Within r²SCAN+rVV10, C12H14Cl2O4 (C2/c, #15) is found to have a mean Bader charge (C) of 0.37 e, a mean Bader charge (H) of 0.04 e, a mean Bader charge (O) of -1.14 e and a mean Bader charge (Cl) of -0.19 e.
Ba6Ca5 (Immm) was studied in r2SCAN, where its log moment slope with log volume equals 0.37 and its hydrostatic bulk modulus equals 10.4 GPa.
Within HSE06, ordered Rb0.75Li0.25Pb (Cmcm, #63) is found to have a calculated band gap of 0.55 eV.
SrMgIrZn (R3m, #160) was studied in r2SCAN, where its plasma frequency equals 3.81 eV, its rms Fermi velocity equals 5.31 ×10⁵ m/s, its resistivity times mean free path equals 20.2 ×10⁻¹⁶ Ω m², its lowest plasma frequency equals 2.78 eV, its highest plasma frequency equals 4.23 eV and its resistivity times mean free path along best axis equals 17.6 ×10⁻¹⁶ Ω m².
Within r2SCAN, BaCa2Au9 (R-3m) is found to have a volume of 21.7 Å³/atom.
Zr3TiIn (Cmcm, #63) was studied in r2SCAN, where its nearest neighbours (Zr–Ti) equals 2.99 Å and its nearest neighbours (Zr–In) equals 3.06 Å.
Within r²SCAN+rVV10 shifted to the HSE06 gap, Cs2BaCdI6 (Fm-3m, #225) is found to have a refractive index at long wavelengths of 1.89, an electronic permittivity of 3.58, a refractive index at 589 nm of 1.96, a Abbe number of 19, an onset of direct absorption at 1 per μm of 3.81 eV and a calculated onset above band gap of 0.38 eV.
Cs2RbKV2O7 (C2/m, #12) was studied in r2SCAN, where its electron mass (along b) equals 3.1 m_e, its electron mass (normal to the bc plane) equals 3.5 m_e and its electron mass (along c) equals 9.4 m_e.
Ni7GaGe2 (I4/mmm) was studied in r2SCAN, where its permittivity at 633 nm (ε1) equals -8.9 and its permittivity at 633 nm (ε2) equals 17.
Within r2SCAN, V3C2P (P63/mmc, #194) is found to have an elastic constant (C11) of 429 GPa, an elastic constant (C12) of 120 GPa, an elastic constant (C13) of 195 GPa, an elastic constant (C33) of 410 GPa and an elastic constant (C44) of 206 GPa.
Within r2SCAN, BaPt2Sb2 (C2/m, #12) is found to have an interband ε2 (3 eV) of 8.7 and an interband ε2 (5 eV) of 8.1.
Cs2CuCl7 (I4/mmm, #139) was studied in r²SCAN+SOC, where its r2SCAN gap with the coupling equals 0.94 eV.
Within r²SCAN+rVV10, Sr3In2P4 (C2/c, #15) is found to have an elastic constant (C44) of 24.3 GPa, an elastic constant (C55) of 31.3 GPa, an elastic constant (C66) of 31.6 GPa, an elastic constant (C15) of -2.2 GPa, an elastic constant (C25) of -4.6 GPa and an elastic constant (C35) of -7.9 GPa.
Within r²SCAN+rVV10, Ba4SbI3 (P2/c) is found to have a calculated band gap of 0.00 eV.
YbPd2As2 (I4/mmm, #139) was studied in r2SCAN, where its interband ε2 (0.5 eV) equals 58, its interband ε2 (0.75 eV) equals 35, its interband ε2 (1 eV) equals 18, its interband ε2 (1.25 eV) equals 16, its interband ε2 (1.5 eV) equals 14 and its interband ε2 (2 eV) equals 13.
ordered Ba1.5Sr0.5SnO3 (P-3m1, #164) was studied in r2SCAN, where its mean electron effective mass equals 0.65 m_e.
Within r2SCAN, Hf2MnNi3 (P63/mmc, #194) is found to have a calculated band gap of 0.00 eV.
Heusler Rh2MnSn was studied in r2SCAN, where its site moments (Rh) equals 0.52 μB and its site moments (Mn) equals 4.01 μB.
Within r²SCAN+U, Ca3Cr2O7 (Cmc21) is found to have a nearest neighbours (Cr–O) of 1.86 Å and a nearest neighbours (Ca–O) of 2.29 Å.
Within r2SCAN, Ba6Rh2Ag (P-31m, #162) is found to have a net magnetic moment of 0.04 μB/atom.
Within r2SCAN, Sc5Mg4 (P63/mcm, #193) is found to have an electrons per atom (filled shells, Sc 3d) of 2.0 and a band centre from the Fermi level (filled shells, Sc 3d) of -0.85 eV.
Within r²SCAN shifted to the HSE06 gap, P2Se2O9 (Cc, #9) is found to have a refractive index at 589 nm (nearly perpendicular to the ab plane) of 1.96, a refractive index at 589 nm (along b) of 2.01 and a refractive index at 589 nm (at 6° from a) of 2.10.
Within HSE06, CsRb2AuO (P4/mmm, #123) is found to have a calculated least direct gap of 0.87 eV, a calculated band gap with spin-orbit coupling of 0.67 eV and a calculated least direct gap with spin-orbit coupling of 0.81 eV.
La2Y3Ga4 (P21/c) was studied in r2SCAN, where its bulk modulus equals 60 GPa.